DFT results

Within scalar-relativistic r2SCAN, the helium–rhodium neutral-atom pair in isolation (best candidate found for the electronic ground state) is found to have an E_HOMO at R = 2.2 Å of -4.61 eV, an E_HOMO at R = 2.4 Å of -4.71 eV, an E_HOMO at R = 2.6 Å of -4.79 eV and an E_HOMO at R = 2.8 Å of -4.84 eV.

an isolated pair of neutral Cl and Ti atoms (lowest electronic state found) was studied in scalar-relativistic r2SCAN, where its E_HOMO at R = 1.1 Å equals -3.58 eV, its E_HOMO at R = 1.2 Å equals -3.75 eV, its E_HOMO at R = 1.3 Å equals -3.53 eV, its E_HOMO at R = 1.4 Å equals -3.56 eV, its E_HOMO at R = 1.5 Å equals -3.65 eV and its E_HOMO at R = 1.6 Å equals -3.70 eV.